Computed values

* regular silicon-silicon bond near the interface of SiO₂ on Si(001), 0.2 Å into the amorphous SiO2 from interface 2, total charge 0, reaction: Si-Si + HF → Si-F + H-Si: DFT (r2SCAN) (remark: one path at one site in one model; only H's modes are counted; not checked against measurements) zero-point correction to the forward barrier (with hydrogen) -0.144 eV, zero-point correction to the forward barrier (with deuterium) -0.102 eV, zero-point correction to the reverse barrier (with hydrogen) -0.095 eV, zero-point correction to the reverse barrier (with deuterium) -0.067 eV, zero-point correction to the reaction energy (with hydrogen) -0.049 eV, zero-point correction to the reaction energy (with deuterium) -0.035 eV
* Ge dangling bond back-bonded to three Ge atoms near the GeO₂/Ge(001) interface, 1.5 Å into the Ge from interface 2, total charge 0, reaction: Ge• + H2 → Ge-H + H: DFT (r2SCAN) (remark: one path at one site in one model; the released atom ends up bonded, not free; only H's modes are counted; not checked against measurements) zero-point correction to the forward barrier (with hydrogen) -0.124 eV, zero-point correction to the forward barrier (with deuterium) -0.088 eV, zero-point correction to the reverse barrier (with hydrogen) -0.134 eV, zero-point correction to the reverse barrier (with deuterium) -0.095 eV, zero-point correction to the reaction energy (with hydrogen) 0.010 eV, zero-point correction to the reaction energy (with deuterium) 0.007 eV
* regular zinc-oxygen bond near the interface of amorphous HfO₂ on amorphous InGaZn₄O₇, 0.2 Å into the amorphous HfO2 from interface 1, total charge 0, reaction: among the atoms of Zn-O + HF, a step that breaks Zn-O, Zn-O, Hf-O, Hf-F, Hf-O, Hf-O, Hf-F, Hf-O and O-H and forms Ga-O, Hf-O, Hf-O, Hf-O, Hf-F, Hf-F and O-H: DFT (r2SCAN) (remark: one path at one site in one model; a more direct path may be much lower; only H's modes are counted, with one too many at the saddle; not checked against measurements) zero-point correction to the forward barrier (with hydrogen) 0.009 eV, zero-point correction to the forward barrier (with deuterium) 0.007 eV, zero-point correction to the reverse barrier (with hydrogen) 0.003 eV, zero-point correction to the reverse barrier (with deuterium) 0.002 eV, zero-point correction to the reaction energy (with hydrogen) 0.006 eV, zero-point correction to the reaction energy (with deuterium) 0.005 eV
* V_O defect in the interface region of a-SiO₂ on a-InGaZnO₄, interface model 2, 2.3 Å into the amorphous InGaZnO4 from interface 1, total charge 0, reaction: the O vacancy + H2 → 2 H on its cations: DFT (r2SCAN) (remark: one path at one site in one model; only H's modes are counted; not checked against measurements) zero-point correction to the forward barrier (with hydrogen) -0.077 eV, zero-point correction to the forward barrier (with deuterium) -0.055 eV, zero-point correction to the reverse barrier (with hydrogen) -0.053 eV, zero-point correction to the reverse barrier (with deuterium) -0.037 eV, zero-point correction to the reaction energy (with hydrogen) -0.025 eV, zero-point correction to the reaction energy (with deuterium) -0.018 eV
* regular O atom near the a-HfO₂/a-In₃GaZn₂O₈ interface, 2.0 Å into the amorphous HfO2 from interface 1, total charge +1, reaction: O-H → H on another O, sought towards the channel's middle: DFT (r2SCAN) (remark: one path at one site in one model; the end differs between HSE06 and r2SCAN; only H's modes are counted, with one too many at the saddle; not checked against measurements) zero-point correction to the forward barrier (with hydrogen) -0.005 eV, zero-point correction to the forward barrier (with deuterium) -0.003 eV, zero-point correction to the reverse barrier (with hydrogen) -0.011 eV, zero-point correction to the reverse barrier (with deuterium) -0.008 eV, zero-point correction to the reaction energy (with hydrogen) 0.006 eV, zero-point correction to the reaction energy (with deuterium) 0.004 eV
* silicon dangling bond with two silicon back bonds and one oxygen back bond near the interface of aluminum-doped HfO₂ on SiO₂/Si(001), 0.5 Å into the Si from interface 1, the upper (001) face of Si against SiO2, total charge 0, reaction: Si• + H2 → Si-H + H: DFT (r2SCAN) (remark: one path at one site in one model; the end is hardly a minimum; only H's modes are counted; the same calculation in HSE06 missed its lab check) zero-point correction to the forward barrier (with hydrogen) -0.119 eV, zero-point correction to the forward barrier (with deuterium) -0.084 eV, zero-point correction to the reverse barrier (with hydrogen) -0.023 eV, zero-point correction to the reverse barrier (with deuterium) -0.016 eV, zero-point correction to the reaction energy (with hydrogen) -0.096 eV, zero-point correction to the reaction energy (with deuterium) -0.068 eV
* a Si dangling bond (backed by three O) near the interface of SiO2 on Si0.75Ge0.25(001) strained to Si, 3.6 Å into the amorphous SiO2 from interface 2, total charge 0, reaction: Si-H + H2O → Si-OH + H2: DFT (r2SCAN) (remark: one path at one site in one model; the products have a lower arrangement; only H's modes are counted; not checked against measurements) zero-point correction to the forward barrier (with hydrogen) -0.149 eV, zero-point correction to the forward barrier (with deuterium) -0.105 eV, zero-point correction to the reverse barrier (with hydrogen) 0.018 eV, zero-point correction to the reverse barrier (with deuterium) 0.013 eV, zero-point correction to the reaction energy (with hydrogen) -0.167 eV, zero-point correction to the reaction energy (with deuterium) -0.118 eV
* Si dangling bond back-bonded to three Si atoms near the Al₂O₃/Si(001) interface, 0.5 Å into the Si from interface 2, the lower (001) face of Si against Al2O3, total charge 0, reaction: Si• + H2 → Si-H + H: DFT (r2SCAN) (remark: one path at one site in one model; the released atom ends up bonded, not free; only H's modes are counted; the same calculation in HSE06 missed its lab check) zero-point correction to the forward barrier (with hydrogen) -0.148 eV, zero-point correction to the forward barrier (with deuterium) -0.105 eV, zero-point correction to the reverse barrier (with hydrogen) -0.175 eV, zero-point correction to the reverse barrier (with deuterium) -0.124 eV, zero-point correction to the reaction energy (with hydrogen) 0.027 eV, zero-point correction to the reaction energy (with deuterium) 0.019 eV
* oxygen vacancy near the a-HfO₂/a-SiO₂ interface, 1.5 Å into the amorphous SiO2 from interface 1, total charge +2, reaction: H in the O vacancy + H on a nearby anion → the vacancy + H2: DFT (r2SCAN) (remark: one path at one site in one model; more than one step, with one saddle converged; the reactants have a lower arrangement; only H's modes are counted; not checked against measurements) zero-point correction to the forward barrier (with hydrogen) -0.115 eV, zero-point correction to the forward barrier (with deuterium) -0.082 eV, zero-point correction to the reverse barrier (with hydrogen) 0.071 eV, zero-point correction to the reverse barrier (with deuterium) 0.050 eV, zero-point correction to the reaction energy (with hydrogen) -0.186 eV, zero-point correction to the reaction energy (with deuterium) -0.131 eV
* C dangling bond (backed by three Si, a C adatom over a second-layer C) near the interface of nitrided SiO2 on the polar faces of 4H-SiC, 0.5 Å into the amorphous SiO2 from interface 1, the Si face, (0001), of 4H-SiC against nitrided SiO2, total charge +1, reaction: C-H + H on an anion → bare C + H2: DFT (r2SCAN) (remark: one path at one site in one model; the bonds that change differ from those named; an end point may not be fully relaxed; more than one step, with one saddle converged; the path dips below its start; the reactants have a lower arrangement; only H's modes are counted; the same calculation in HSE06 missed its lab check) zero-point correction to the forward barrier (with hydrogen) -0.247 eV, zero-point correction to the forward barrier (with deuterium) -0.175 eV, zero-point correction to the reverse barrier (with hydrogen) 0.015 eV, zero-point correction to the reverse barrier (with deuterium) 0.011 eV, zero-point correction to the reaction energy (with hydrogen) -0.262 eV, zero-point correction to the reaction energy (with deuterium) -0.185 eV
* an O vacancy near the interface of Al2O3 on As-terminated In0.5Ga0.5As(001), 1.8 Å into the amorphous Al2O3 from interface 1, the upper As-terminated (001) face of In0.5Ga0.5As against Al2O3, total charge +1, reaction: H in the O vacancy → the vacancy + H on a nearby anion: DFT (r2SCAN) (remark: one path at one site in one model; an end point may not be fully relaxed; more than one step, with one saddle converged; the path dips below its end; only H's modes are counted; not checked against measurements) zero-point correction to the forward barrier (with hydrogen) -0.117 eV, zero-point correction to the forward barrier (with deuterium) -0.083 eV, zero-point correction to the reverse barrier (with hydrogen) -0.154 eV, zero-point correction to the reverse barrier (with deuterium) -0.109 eV, zero-point correction to the reaction energy (with hydrogen) 0.037 eV, zero-point correction to the reaction energy (with deuterium) 0.026 eV
* dangling bond on an N atom bonded to two Si and one Ga, near Si₃N₄/polar-Al₀.₂₅Ga₀.₇₅N interfaces, 1.5 Å into the amorphous Si3N4 from interface 1, the metal face, (0001), of Al0.25Ga0.75N against Si3N4, total charge 0, reaction: N• + H2 → N-H + H: DFT (r2SCAN) (remark: one path at one site in one model; the released atom ends up bonded, not free; more than one step, with one saddle converged; only H's modes are counted; not checked against measurements) zero-point correction to the forward barrier (with hydrogen) -0.087 eV, zero-point correction to the forward barrier (with deuterium) -0.061 eV, zero-point correction to the reverse barrier (with hydrogen) -0.268 eV, zero-point correction to the reverse barrier (with deuterium) -0.189 eV, zero-point correction to the reaction energy (with hydrogen) 0.181 eV, zero-point correction to the reaction energy (with deuterium) 0.128 eV